[HSE06] EuAgSeF in P4/nmm, (100) surface, 10.2 Å film: total magnetic moment per atom = 1.8 Bohr magnetons per atom
[HSE06] AuAgSn2 in P21/m (remark: doubtful: it includes the strain energy of another functional's geometry): formation energy per atom = 0.0 eV per atom
[r²SCAN+SOC] Sc4PdAu2Ga in R-3m, neutral palladium-on-scandium antisite (14-fold site), 32-atom supercell: N(E) within ~0.4 eV of E_F = 0.579 states/eV per atom
[HSE06] (001) perovskite CaNbO3 surface, 10.9 Å thick film: calculated electronic band gap = 0.0 eV
[r²SCAN+D3(BJ)] AuRhO2 in P63/mmc: formation energy per atom = -0.7 eV per atom
[GGA-PBEsol] MnRuNiGa in F-43m, neutral ruthenium-on-gallium antisite, 32-atom supercell (remark: doubtful: the cells may be in different spin or electronic states, so their differences needn't come from the stated change): N(E) within ~0.4 eV of E_F = 0.867 states/eV per atom, spin polarization near the Fermi level = 40.46 %, total magnetization of the cell = 28.44 Bohr magnetons
[LDA] AuCu3 in P63/mmc, copper-site silver, 1 of 18 replaced: N(E) within ~0.4 eV of E_F = 0.300 states/eV per atom
[r²SCAN] Sc6Ag5Sn, film, in (001) orientation,, t_film ≈ 7 Å, surface ∥ parent {110}_cubic, outermost Ag → Mg: work function φ = 4.2 eV
[PET-OMat-S (machine-learned potential)] cadmium indium selenide in I-42m, neutral indium-on-cadmium antisite, 28-atom supercell, elemental reference states: formation energy E_f = 0.2 eV
[r²SCAN] thortveitite (scandium pyrosilicate) in C2/m, scandium-site lutetium, 1 of 6 replaced: unit cell dimension a = 6.565 Å, lattice constant b = 8.562 Å, c-axis length = 4.694 Å, avg. dopant–NN distance (6 neighbors) = 2.238 Å, relative change in volume per atom = 1.240 %
[HSE06] (101) SrRuGa surface in P4/nmm, 15.1 Å thick film: calculated electronic band gap = 0.0 eV
[rev-vdW-DF2] scheelite-type zirconium orthogermanate: calculated largest spacing between adjacent energy levels near the Fermi level = 3.915 eV, calculated HOMO-LUMO gap = 3.915 eV
[r²SCAN+D3(BJ)] MgIrRhAl in F-43m, neutral Mg vacancy, 32-atom cell: N(E) within ~0.4 eV of E_F = 0.383 states/eV per atom
[HSE06] Ti4InSnC2 in P-6m2, indium-site magnesium, 1 of 4 replaced: N(E) within ~0.4 eV of E_F = 0.307 states/eV per atom
[HSE06] Zr2PdSi2 in P4/mbm, neutral Si interstitial, 40-atom cell, from the pure elements (remark: doubtful: it includes the strain energy of another functional's geometry): formation energy E_f = 1.2 eV
[r²SCAN+SOC] LaPb in I41/amd, (001) surface, 16.6 Å film (remark: doubtful: it includes the strain energy of another functional's geometry): surface energy σ = 0.5 J/m2
[HISS] TiPt5P in P4/mmm: N(E) within ~0.4 eV of E_F = 0.395 states/eV per atom
[MVS] In4Hf3O12 in P1: optical transition energy (median) = 9.645 eV
[r²SCAN+rVV10] Ca2RuSi2 in C2/m, (010) surface, 8.5 Å film: N(E) within ~0.2 eV of E_F = 0.442 states/eV per atom
[r²SCAN] Fe2CrCSn in P4/mmm, chromium-site manganese, doped with 16.7% manganese: N(E) within ~0.4 eV of E_F = 0.683 states/eV per atom, spin polarization near the Fermi level = -25.41 %, total magnetization of the cell = 29.02 Bohr magnetons, maximum site-projected spin moment = 2.300 Bohr magnetons
[HISS+SOC] Ruddlesden-Popper Rb3Cd2Cl7: calculated electronic band gap = 4.5 eV
[HSE03] MgRh3B in Amm2, neutral magnesium-on-rhodium antisite (14-fold site), 30-atom supercell: N(E) within ~0.4 eV of E_F = 0.488 states/eV per atom
[r²SCAN] RaSr2F6 in I4/mmm, neutral H interstitial, 36-atom cell: total magnetization of the cell = 1 Bohr magnetons
[r²SCAN] (101) calcium dichloride surface in P42/mnm, 6.9 Å thick film: E_vac − E_VBM = 7.7 eV